DFT results

| Formula | Space group | Functional | Bader partial charge averaged over Hg sites [e] | Bader partial charge averaged over Pu sites [e] | Bader partial charge averaged over V sites [e] | Bader partial charge averaged over O sites [e] |
|---|---|---|---|---|---|---|
| HgPuV₂O₈ | No. 12 | r²SCAN+U | 1.18 | 2.61 | 2.30 | -1.05 |